First-principles data

Fd-3m ZnGa2O4(110) on Pn-3m Cu2O(110)
functional: r2SCAN+rVV10 with HSE06 band edges
valence-band edge of ZnGa$_2$O$_4$ above that of Cu$_2$O: -3.19 eV
conduction-band edge of ZnGa$_2$O$_4$ above that of Cu$_2$O: -0.73 eV

yttrium sulfide (10$\bar{1}$)/SrCaSi(001) heterojunction
functional: r2SCAN+rVV10 with HSE06 band edges
valence-band edge of Y$_2$S$_3$ above that of SrCaSi: -2.00 eV
conduction-band edge of Y$_2$S$_3$ above that of SrCaSi: -0.49 eV

molybdenum trioxide (100)/cubic zirconia(110) heterojunction
functional: r2SCAN+rVV10 with HSE06 band edges
valence-band edge of MoO$_3$ above that of ZrO$_2$: -1.93 eV
conduction-band edge of MoO$_3$ above that of ZrO$_2$: -3.72 eV

zinc tungstate (110)/cubic carbon(100) heterojunction
functional: r2SCAN+rVV10 with HSE06 band edges
valence-band edge of ZnWO$_4$ above that of C: -2.66 eV
conduction-band edge of ZnWO$_4$ above that of C: -3.62 eV

gallium arsenide (110)/antimony trisulfide (100) heterojunction
functional: r2SCAN+rVV10 with HSE06 band edges
valence-band edge of GaAs above that of Sb$_2$S$_3$: 1.48 eV
conduction-band edge of GaAs above that of Sb$_2$S$_3$: 1.00 eV

Pm-3m LaAlO3(110) on F-43m GaSb(110)
functional: r2SCAN+rVV10 with HSE06 band edges
valence-band edge of LaAlO$_3$ above that of GaSb: -3.71 eV
conduction-band edge of LaAlO$_3$ above that of GaSb: 0.54 eV

strontium stannate (010)/cesium lead chloride (100) heterojunction
functional: r2SCAN+rVV10 with HSE06 band edges
valence-band edge of SrSnO$_3$ above that of CsPbCl$_3$: -2.46 eV

P-4m2 CdZnTe2(100) [zincblende (110)] on P63/mmc BaAgSb(10-10)
functional: r2SCAN+rVV10 with HSE06 band edges
valence-band edge of CdZnTe$_2$ above that of BaAgSb: -1.25 eV
conduction-band edge of CdZnTe$_2$ above that of BaAgSb: -0.07 eV

lead sulfide (100)/tellurium dioxide (101) heterojunction
functional: r2SCAN+rVV10 with HSE06 band edges
valence-band edge of PbS above that of TeO$_2$: 2.79 eV

molybdenum trioxide (100)/lanthanum zirconate (110) heterojunction
functional: r2SCAN+rVV10 with HSE06 band edges
valence-band edge of MoO$_3$ above that of La$_2$Zr$_2$O$_7$: -1.87 eV
conduction-band edge of MoO$_3$ above that of La$_2$Zr$_2$O$_7$: -4.21 eV

zinc germanium arsenide (110)/copper indium diselenide (110) heterojunction
functional: r2SCAN+rVV10 with HSE06 band edges
remark: not checked against measurements
valence-band edge of ZnGeAs$_2$ above that of CuInSe$_2$: 0.38 eV
conduction-band edge of ZnGeAs$_2$ above that of CuInSe$_2$: 0.66 eV

zinc chloride (010)/lanthanum copper oxysulfide (001) heterojunction
functional: r2SCAN+rVV10 with HSE06 band edges
valence-band edge of ZnCl$_2$ above that of LaCuOS: -2.83 eV
conduction-band edge of ZnCl$_2$ above that of LaCuOS: -0.12 eV